DFT results

Crystal, System, Method, Remark, Result
one N atom on free-standing single-layer 1H-MoS2 with an opposite-face S divacancy of minimal separation, at the penetration transition state, r2SCAN+rVV10, bonds of the sheet break open, "ω_max of the guest (harmonic, fixed sheet) 709 cm⁻¹; 2nd highest harmonic wavenumber of the guest with the sheet frozen 687 cm⁻¹; ν̃ of the 3rd highest guest mode (rigid sheet, harmonic, imaginary as negative) -293 cm⁻¹"
one N2 molecule on free-standing monolayer 1H-MoS2 with a vacancy of one Mo and all its six S neighbours, at the transition state for passing through, r2SCAN+rVV10, "the gas bonds to the opening on its way, and may stay there; the molecule can also react with the sheet", "ω_max of the guest (harmonic, fixed sheet) 2414 cm⁻¹; 2nd highest harmonic wavenumber of the guest with the sheet frozen 218 cm⁻¹; wavenumber of the guest's 3rd highest vibration in the harmonic approximation (sheet immobilized) 139 cm⁻¹"
"one N atom on a free-standing h-BN sheet, one layer thick, with a 21.8° tilt boundary of pentagonal and heptagonal rings containing B–B bonds", "upper-side approach, landing configuration, relaxed defect asymmetric between its two faces", r2SCAN+rVV10, -, "ω_max of the guest (harmonic, fixed sheet) 840 cm⁻¹; 2nd highest harmonic wavenumber of the guest with the sheet frozen 732 cm⁻¹; wavenumber of the guest's 3rd highest vibration in the harmonic approximation (sheet immobilized) 417 cm⁻¹"
one CH4 molecule on free-standing monolayer h-BN with a pyrene-shaped 16-atom pore (four fused rings) whose 10 edge atoms are each terminated by one H, "permeation TS, relaxed defect asymmetric about the sheet plane, one side designated upper", r2SCAN+rVV10, "the top lies outside the opening, and another way may avoid it", "ω_max of the guest (harmonic, fixed sheet) 3144 cm⁻¹; 2nd highest harmonic wavenumber of the guest with the sheet frozen 3138 cm⁻¹; wavenumber of the guest's 3rd highest vibration in the harmonic approximation (sheet immobilized) 3135 cm⁻¹; ν_harm of the permeant's 4th highest vibration with the membrane immobilised 3029 cm⁻¹; ν_harm of the permeant's 5th highest vibration with the membrane immobilised 1548 cm⁻¹; ν_harm of the permeant's 6th highest vibration with the membrane immobilised 1545 cm⁻¹"
single C atom on free-standing graphene with a 5-7-7-5 (Stone-Wales) defect, at the penetration transition state, r2SCAN+rVV10, bonds of the sheet break open; changing places with one of the sheet's atoms may be far easier, "ω_max of the guest (harmonic, fixed sheet) 976 cm⁻¹; 2nd highest harmonic wavenumber of the guest with the sheet frozen 740 cm⁻¹; wavenumber of the guest's 3rd highest vibration in the harmonic approximation (sheet immobilized) 401 cm⁻¹"
lone Cl atom on free-standing monolayer h-BN with one B vacancy whose 3 bordering atoms are exchanged for O, at its landing spot on the sheet, r2SCAN+rVV10, -, "ω_max of the guest (harmonic, fixed sheet) 148 cm⁻¹"
"one S atom + pristine 1L-WSe2 (1H phase, no substrate)", at the penetration transition state, r2SCAN+rVV10, bonds of the sheet break open; the guest pulls one of the sheet's atoms from its place; within the noise, wavenumber of the guest's 3rd highest vibration in the harmonic approximation (sheet immobilized) 38 cm⁻¹
one He atom on free-standing monolayer h-BN with a divacancy, at the transition state for passing through, r2SCAN+rVV10, -, "ω_max of the guest (harmonic, fixed sheet) 638 cm⁻¹; 2nd highest harmonic wavenumber of the guest with the sheet frozen 569 cm⁻¹; imaginary vibrational frequency along the pathway with the membrane atoms frozen 275 cm⁻¹"